Simulation summary

r2SCAN on HSE06 geometries gives Pt replacing Ga in zincblende AsGa (F-43m, cubic) (charge +1, spin 1, about Cs symmetry, nucleus: As with 4 Ga at 2.45 to 2.46 Å, 6.2 Å from the atom with the most spin, mean of 2 alike, the higher in isotropic coupling's size of 2 such) (remark: the ground state is unsure; sensitive to the k-mesh; the isotropic part lacks core polarization; in a test radical the isotropic part was over 25% off the all-electron value) an isotropic ⁷⁵As hyperfine coupling a of 25.6 MHz and an axial ⁷⁵As hyperfine coupling b (A∥ = a + 2b) of 4.93 MHz.